First-principles data

Compound & Symmetry & System & Functional & Remark & Result & observed \\
\hline
low-density amorphous InGaZnO$_4$ (5.53 g/cm³) & - & O atom (bonded to 1 In and 3 Zn; to 2 In and 2 Zn without the defect; 3.54 Å from the defect) at an O vacancy (charge +2; the missing O was bonded to 1 In and 3 Zn; nearest metals Zn at 2.1 Å, In at 2.2 Å, Zn at 2.7 Å, Zn at 2.8 Å and Ga at 3.3 Å) & r²SCAN & not checked against measurements; a learned potential made the glass; without the cell's charged background, about 0.2 eV higher per unit of positive charge; with the core hole its sign may differ & initial-state O 1s binding-energy shift (relative to its element's mean in the defect-free film) 0.20 eV; initial-state O 1s binding-energy shift (relative to the same atom without the defect) 0.39 eV & - \\
F interstitial segregant at the (114)[1-10] symmetrical tilt grain boundary in C11b-type MoSi$_2$ & - & solute coverage of one atom per 0.81 nm² & RPBE & not checked against measurements & segregation energy from an interstitial site in bulk MoSi2 (negative if bound) (most stable site) -3.36 eV & - \\
amorphous In-Ga-Zn oxide (In:Ga:Zn = 2:1:1) & - & O atom (bonded to 3 In and 1 Zn; to 2 In and 1 Zn without the defect; 3.45 Å from the defect) at interstitial H (charge -1; as a hydroxyl; nearest metals In at 2.6 Å, Zn at 2.6 Å, In at 2.6 Å, In at 2.6 Å and Zn at 2.7 Å) & r²SCAN & not checked against measurements; a learned potential made the glass; it may ionize in a larger cell; metals trap two of the electrons, and in HSE06 such forms are almost never as stable as charge +1; without the cell's charged background, about 0.2 eV higher per unit of positive charge; with the core hole its sign may differ & initial-state O 1s binding-energy shift (relative to its element's mean in the defect-free film) 0.05 eV; initial-state O 1s binding-energy shift (relative to the same atom without the defect) 0.07 eV & - \\
free pair of neutral technetium and barium atoms & - & lowest-lying state found, classical elastic scattering, repulsive part of the interaction, vs. relative kinetic energy & scalar-relativistic ωB97M-V & not checked against measurements & momentum-transfer cross section (at 100 eV) 5.32 Å²; momentum-transfer cross section (at 300 eV) 3.51 Å²; momentum-transfer cross section (at 1000 eV) 1.97 Å²; momentum-transfer cross section (at 3000 eV) 1.07 Å² & - \\
Mo(110) slab with a p(2×1) array of O adatoms in threefold-coordinated hollows (½ monolayer) & - & surface Mo atom (bonded to 2 O, H and 10 Mo; 1.1 Å below the adsorbate-free surface's top heavy atom) beside reacted HF (split into F (on Mo) and H (on Mo)), coverage = 0.89/nm2 & r2SCAN+rVV10 & other products may be lower & shortest bond length Mo-O 2.03 Å; longest bond length Mo-O 2.05 Å; bond length Mo-H 2.04 Å; shortest bond length Mo-Mo 2.67 Å; longest bond length Mo-Mo 3.16 Å & - \\
post-reaction complex of the abstraction MoF$_6$ + CH$_3$ → MoF$_5$ + CH$_3$F in the gas phase & - & spin-1/2 state & ωB97M-V//ωB97X-D3(BJ) & not checked against measurements & enthalpy at 298 K relative to the separated reactants -171.9 kJ/mol & - \\
a 5-layer stack of WS2 in AbA CaC AbA BcB CaC stacking & - & sites lettered from the bottom, anions in capitals & rev-vdW-DF2 with spin-orbit coupling & not checked against measurements & valence band maximum relative to the vacuum above (at Γ) -5.447 eV; share of the valence band maximum on layer 1 from the bottom 1 %; share of the valence band maximum on layer 2 from the bottom 9 %; share of the valence band maximum on layer 3 from the bottom 29 %; share of the valence band maximum on layer 4 from the bottom 44 %; share of the valence band maximum on layer 5 from the bottom 16 % & - \\
surface reaction Hacac(ads) → acac(ads) + H(ads) on Ir(111) & - & Hacac: acetylacetone (enol), acac: acetylacetonate & RPBE//rev-vdW-DF2 & not checked against measurements & reaction energy (each species adsorbed separately) -0.14 eV & - \\
the gas-phase dissociation Ta(GeH3)Cl4⁻ → Ta(GeH3)Cl3 + Cl⁻ & - & - & ωB97M-V//ωB97X-D3(BJ) & not checked against measurements & dissociation energy at 0 K 2.75 eV & - \\
F at the Σ9 (221)[1-10] symmetric tilt grain boundary in fcc Rh & - & one solute atom per 0.87 nm² & PBEsol & only its sign in r2SCAN was checked against measurements & Rice-Wang change in the work of separation per solute atom (negative if embrittling) (solute at its most stable site on either fracture surface) -3.07 eV & - \\
free pair of neutral neon and indium atoms & - & most stable electronic state found, E = 0 for the dissociated atoms & scalar-relativistic r2SCAN & not checked against measurements & interaction energy (0.5 Å apart) 973.0 eV; interaction energy (0.6 Å apart) 549.5 eV; interaction energy (0.7 Å apart) 329.2 eV; interaction energy (0.8 Å apart) 207.7 eV; interaction energy (0.9 Å apart) 135.5 eV; interaction energy (1 Å apart) 88.18 eV & - \\
VSi$_2$ (vanadium disilicide) & P6$_2$22 & (11-21) surface plane, outer planes as cut: VSi2/VSi2/VSi/Si at depths of 0.0/0.4/0.7/0.8 Å & r2SCAN+rVV10//rev-vdW-DF2 & not checked against measurements & work function 4.52 eV & VSi2 (P6222): work function 3.2 eV (298 K) \\
clean platinum (111) surface & - & tricarbonyl(trimethylenemethane)ruthenium adsorbed on a full inhibitor layer of ethanol (bound by EtOH → C2H5O* + ½ H2; 4.2 per nm²), surface cell area 1.67 nm² & transition-state theory on r2SCAN+rVV10 & not checked against measurements; the reference layer relaxed to a lower form; with estimated vibrations & log10 of the rate constant of molecular desorption in s⁻¹ (150 °C) 12.7 & - \\
a free-standing (110) film of 8 cation layers cut from cubic (Fm-3m) HfO2 & - & with 2 H2O taken up on each face per 36 Å² cell & r2SCAN+rVV10 & not checked against measurements; the film left that phase as it relaxed, and what it became depends on the search & change from the bulk in the spacing between cation layers 1 and 2 (counted from the surface, mean of both faces) -16.2 %; change from the bulk in the spacing between cation layers 2 and 3 (counted from the surface, mean of both faces) 17.6 %; change from the bulk in the spacing between cation layers 3 and 4 (counted from the surface, mean of both faces) -11.8 %; change from the bulk in the spacing between cation layers 4 and 5 (counted from the surface, mean of both faces) 15.6 % & - \\
3C-SiC & F-43m & Pt on Si's site & r2SCAN with HSE06 band edges & spin-orbit coupling matters here, and is left out; less sure for a partly filled d or f shell & transition level above valence band (+2/+1) 0.90 eV; transition level below conduction band (+2/+1) 1.32 eV; transition level above valence band (+1/0) 1.40 eV; transition level below conduction band (+1/0) 0.83 eV; transition level above valence band (0/-1) 1.89 eV; transition level below conduction band (0/-1) 0.34 eV & - \\
BN (boron nitride) & F-43m & Ni interstitial defect, charge-neutral & PBEsol & rough, as a distortion around the defect is nearly unstable & stretching force constant between Ni and N (the nearest N) 33.3 eV/Å²; stretching force constant between Ni and N (the 2nd nearest N) 23.9 eV/Å²; stretching force constant between Ni and N (the 3rd nearest N) 20.6 eV/Å²; stretching force constant between Ni and B (the 2 nearest B) 13.6 eV/Å²; stretching force constant between Ni and N (the 4th nearest N) 13.3 eV/Å²; stretching force constant between Ni and B (the 3rd nearest B) 7.3 eV/Å² & - \\